Calculated properties

hexagonal BaHfAs2 (P6_3/mmc, hexagonal) / r²SCAN+rVV10 / E_f -1.29 eV atom⁻¹
tetragonal Ba8La (I4/mmm, tetragonal) / r²SCAN / mean atomic volume 62.7 Å^3/atom
GdLu3S6 (P21/m) / HSE / calculated band gap 1.77 eV
orthorhombic Cu2CdSiTe2Se2 (Fmm2, orthorhombic) / r²SCAN+rVV10 / energy separation between the two highest valence bands 0.05 eV
cubic barium fluorotitanate (Fm-3m, cubic) / r²SCAN / minimum Ti–F interatomic distance 1.87 angstrom / minimum Ba–F interatomic distance 2.60 angstrom
orthorhombic RbLuMnTe3 (Cmcm, orthorhombic) / r²SCAN+rVV10 / Rb 4p PDOS per atom integrated over occupied states 6.0 / occupied Rb 4p band centre relative to the VBM -11.09 eV / Lu 5d PDOS per atom integrated over occupied states 2.0 / Lu 4f PDOS per atom integrated over occupied states 14 / occupied Lu 4f band centre relative to the VBM -4.92 eV / Mn 3d PDOS per atom integrated over occupied states 5.4
YCo9Al2 (P4/mbm) / r²SCAN / average atomic basin volume of yttrium from Bader analysis 13.9 Å³ / average atomic basin volume of cobalt from Bader analysis 13.6 Å³ / average atomic basin volume of aluminum from Bader analysis 7.7 Å³
rhombohedral KTl2AsCl6 (R-3, rhombohedral) / r²SCAN+rVV10 / ab-plane effective electron mass 1.6 mₑ / electron effective mass along the c axis 1.0 mₑ
orthorhombic Sr2RhZn3 (Pmm2, orthorhombic) / r²SCAN / reflectance at a wavelength of 450 nm 58 % / reflectance at a wavelength of 550 nm 61 % / reflectance at a wavelength of 633 nm 60 % / reflectance at a wavelength of 650 nm 60 %
triclinic AgSb (P-1, triclinic) / r²SCAN / zz component of the Ag electric-field-gradient tensor in its principal axis system 7.13 ×10²¹ V/m² / Ag quadrupolar asymmetry parameter ηQ 0.04 / zz component of the Sb electric-field-gradient tensor in its principal axis system -11.0 ×10²¹ V/m² / Sb quadrupolar asymmetry parameter ηQ 0.19 / magnitude of e²qQ/h at the Sb site 144 MHz / highest zero-field quadrupole resonance frequency of the Sb nuclei 42.9 MHz
tetragonal BaAg2Bi2 (I4/mmm, tetragonal) / r²SCAN+rVV10 / Fermi-level DOS including spin-orbit effects 0.47 per eV per atom
triclinic Pr3CBr5 (P-1, triclinic) / HSE (remark: 4f levels left out) / calculated Eg (direct) 0.93 eV